Computed values

FrH₂AsO₄ [No. 43]
functional: r²SCAN
volume: 16.7 Å³ per atom

Sc6CSe3S2 [C2/m]
functional: r²SCAN
colour CIELAB (L*): 53
colour CIELAB (a*): 11
colour CIELAB (b*): -4
colour CIELAB (C*): 11

AlRh2O6 [P42/mnm]
functional: r²SCAN
plasma frequency: 1.25 eV
rms Fermi velocity: 1.42 ×10⁵ m/s
resistivity times mean free path: 47.4 ×10⁻¹⁶ Ω m²
lowest plasma frequency: 1.23 eV
highest plasma frequency: 1.28 eV
resistivity times mean free path along best axis: 43.6 ×10⁻¹⁶ Ω m²

FeBF₅ [No. 15]
functional: r2SCAN+U
largest spin moment within a sphere: 3.38 μB
mean spin splitting in the top 1 eV of filled states: 0.024 eV
mean spin splitting in the bottom 1 eV of empty states: 0.021 eV
best other order less best altermagnet: -0.2 meV per magnetic atom

Na2SnAs2Se6 [P-3]
functional: r2SCAN+rVV10
nearest neighbours (As–Se): 2.42 Å
nearest neighbours (Sn–Se): 2.71 Å
nearest neighbours (Na–Se): 2.99 Å

C₁₆H₈S₄Se₄ [No. 2]
functional: r2SCAN+rVV10
elastic constant (C11): 13.6 GPa
elastic constant (C12): 10.0 GPa
elastic constant (C13): 9.1 GPa
elastic constant (C22): 22.6 GPa
elastic constant (C23): 7.7 GPa
elastic constant (C33): 31.0 GPa

AlMnZnS₄ [No. 74]
functional: r²SCAN
magnetisation: 0.37 T
spin polarisation at Fermi level: 100 %

Pd₄Cu₃YO₁₂ [No. 204]
functional: r2SCAN+U
computed band gap: 0.00 eV

Cu₄CaSr₃O₈ [No. 47]
functional: r²SCAN
elastic constant (C11): 182 GPa
elastic constant (C12): 46.4 GPa
elastic constant (C13): 45.1 GPa
elastic constant (C22): 279 GPa
elastic constant (C23): 136 GPa
elastic constant (C33): 283 GPa

GaAuSc₂ [No. 225]
functional: r²SCAN
states at the Fermi level: 0.48 per eV per atom

Sc3RuGa2AlGe2 [Amm2]
functional: r²SCAN
field gradient Vzz (Ru): 2.08 ×10²¹ V/m²
field gradient's asymmetry (Ru): 0.94
quadrupole coupling size (Ru): 23.1 MHz
highest NQR line (Ru): 6.17 MHz
field gradient Vzz (Ga): -10.3 ×10²¹ V/m²
field gradient's asymmetry (Ga): 0.46

Ag₅AsO₄Se [No. 129]
functional: r2SCAN shifted to the HSE06 gap
refractive index at 589 nm (across c): 2.62
refractive index at 589 nm (along c): 2.75

CaSrRaSeO₆ [No. 216]
functional: r²SCAN
formation energy: -2.31 eV per atom

LaYNi2 [Amm2]
functional: r²SCAN
formation energy: -0.30 eV per atom

C3H16N6O2S3 [C2/c]
functional: r2SCAN+rVV10
mean Bader charge (C): 1.00 e
mean Bader charge (H): 0.50 e
mean Bader charge (O): -1.23 e
mean Bader charge (N): -1.31 e
mean Bader charge (S): -0.24 e

BaPtBi2 [Cmmm]
functional: r2SCAN+rVV10
electrons per atom (filled shells, Ba 5p): 6.0
band centre from the Fermi level (filled shells, Ba 5p): -14.18 eV
electrons per atom (filled shells, Pt 5d): 9.2
band centre from the Fermi level (filled shells, Pt 5d): -3.42 eV
electrons per atom (filled shells, Bi 6s): 1.8
band centre from the Fermi level (filled shells, Bi 6s): -11.28 eV

RuRb₂CsCl₆ [No. 166]
functional: r2SCAN+rVV10
mean Bader basin volume (Cs): 37.4 Å³
mean Bader basin volume (Rb): 27.5 Å³
mean Bader basin volume (Ru): 13.4 Å³
mean Bader basin volume (Cl): 30.5 Å³

ZnAu₄Mg₂Ge [No. 166]
functional: r²SCAN
width of hyperbolic range: 0.00 eV
mean interband ε2 from 800 to 2500 nm: 51

SiSe (silicon monoselenide) [No. 36]
functional: r2SCAN+rVV10
mean Bader charge (Si): 1.09 e
mean Bader charge (Se): -1.09 e

RbTmMgTe3 [Cmcm]
functional: r2SCAN+rVV10
distance to the next valence band: 0.00 eV

Ho(OH)₃ (holmium hydroxide) [No. 176]
functional: r²SCAN
elastic constant (C11): 124 GPa
elastic constant (C12): 50.9 GPa
elastic constant (C13): 68.2 GPa
elastic constant (C33): 194 GPa
elastic constant (C44): 34.4 GPa

SnZnNi [No. 216]
functional: r²SCAN
electrons per atom (filled shells, Sn 5p): 3.2
band centre from the Fermi level (filled shells, Sn 5p): -3.27 eV

TlAtCl4 [Fddd]
functional: r2SCAN+rVV10
hole mass (along c): 1.5 m_e
hole mass (along b): 3.3 m_e
hole mass (along a): 5.8 m_e

ULi₂K₂S₄ [No. 12]
functional: r²SCAN
mean Bader basin volume (K): 22.0 Å³
mean Bader basin volume (Li): 3.4 Å³
mean Bader basin volume (U): 19.7 Å³
mean Bader basin volume (S): 35.1 Å³

Rb2TlNbCl6 [I4/m]
functional: r2SCAN+rVV10
magnetic moment: 0.00 μB per atom

Sn₂Ag₂Y [No. 129]
functional: r²SCAN
plasma frequency: 4.09 eV
rms Fermi velocity: 7.17 ×10⁵ m/s
resistivity times mean free path: 23.1 ×10⁻¹⁶ Ω m²
lowest plasma frequency: 1.65 eV
highest plasma frequency: 4.87 eV
resistivity times mean free path along best axis: 16.6 ×10⁻¹⁶ Ω m²

γ-bismuth triborate [No. 14]
functional: r²SCAN
formation energy: -2.30 eV per atom

Pb₃CuY₅ [No. 193]
functional: r²SCAN
reflectance (450 nm): 50 %
reflectance (550 nm): 49 %
reflectance (633 nm): 49 %
reflectance (650 nm): 50 %

ZnCuNi₆ [No. 187]
functional: r²SCAN
log moment slope with log volume: 0.98
hydrostatic bulk modulus: 197 GPa

AlAu₂Pd₈ [No. 12]
functional: r²SCAN
formation energy: -0.29 eV per atom

Al₂Pt₈Zr [No. 71]
functional: r²SCAN
quadrupole coupling size (Al): 5.69 MHz
highest NQR line (Al): 1.54 MHz

InAu₂Mg₂Sr [No. 164]
functional: r²SCAN
permittivity at 633 nm (ε1): -3.2
permittivity at 633 nm (ε2): 20